{"compound": "hexagonal AgAlZr", "space_group": "P-6m2, #187", "system": "-0.75% [0001] uniaxial strain", "method": "HSE06", "lowest zone-centre optic mode frequency (negative when imaginary) [cm^-1]": 110.7}
{"compound": "monoclinic Fe2MnPt3", "space_group": "C2/m, #12", "method": "PET-OMat-S (machine-learned potential)", "remark": "not the ground state; without LO-TO splitting", "maximum zone-center phonon frequency (no LO-TO splitting) [cm^-1]": 227}
{"compound": "monoclinic B3Ca4LaO10", "space_group": "Cm, #8", "method": "PBEsol", "mean electronic dielectric constant ε∞": 3.287, "polarization-averaged long-wavelength refractive index": 1.813}
{"compound": "monoclinic AlNbO4", "space_group": "C2/m, #12", "method": "r2SCAN", "Hill shear modulus [GPa]": 83.42, "Hill-averaged Young's modulus [GPa]": 218.9, "polycrystalline Poisson's ratio ν (Hill average)": 0.312, "longitudinal sound velocity vl (polycrystalline) [km s⁻¹]": 8.394, "vt (polycrystal) [km s⁻¹]": 4.387, "elastic-constant Debye temperature TD [K]": 642.9}
{"compound": "trigonal NbPt3S6Se2", "space_group": "P3m1, #156", "method": "r²SCAN+D3(BJ)", "density [g/cm3]": 7.179, "mean nearest-neighbor separation [Å]": 2.435, "a [Å]": 3.547, "unit cell dimension c [Å]": 21.84, "average distance from the Nb site to its 6 nearest neighbors [Å]": 2.510}
{"compound": "rhombohedral NbRb3SeTe3", "space_group": "R3m, #160", "system": "+1.2% (0001) biaxial strain", "method": "r2SCAN", "strain along the (0001) plane normal [%]": -0.766}
{"compound": "Rb3KH4", "space_group": "Cmmm", "method": "PBEsol", "Hill shear modulus [GPa]": 9.46, "Hill-averaged Young's modulus [GPa]": 22.80, "polycrystalline Poisson's ratio ν (Hill average)": 0.205, "longitudinal sound velocity vl (polycrystalline) [km s⁻¹]": 3.204, "vt (polycrystal) [km s⁻¹]": 1.952, "elastic-constant Debye temperature TD [K]": 219.4}
{"compound": "Li2TlRhO4", "space_group": "P2/m", "method": "PBEsol", "effective mass of electrons [m_e]": 0.97}
{"compound": "M'-type GdO4Ta", "system": "+2% (001) biaxial strain", "method": "rev-vdW-DF2+U", "highest spin magnetic moment among all atomic sites [μ_B]": 6.844}
{"compound": "trigonal Al2GaPSb2", "space_group": "P3m1, #156", "method": "PET-OMAD-S (machine-learned potential)", "Hill shear modulus [GPa]": 28.63, "Hill-averaged Young's modulus [GPa]": 73.39, "elastic constant C11 [GPa]": 95.68, "elastic constant C12 [GPa]": 35.38, "elastic constant C13 [GPa]": 32.00, "elastic constant C33 [GPa]": 114.7}
{"compound": "rhombohedral Au3BiKNa2Sb", "space_group": "R3m, #160", "method": "LDA", "formation energy from the elements [eV per atom]": -0.4}
{"compound": "rhombohedral MgO5Sn2Zn2", "space_group": "R3m, #160", "method": "SevenNet-l3i5 (machine-learned potential)", "remark": "without LO-TO splitting", "maximum zone-center phonon frequency (no LO-TO splitting) [cm^-1]": 534}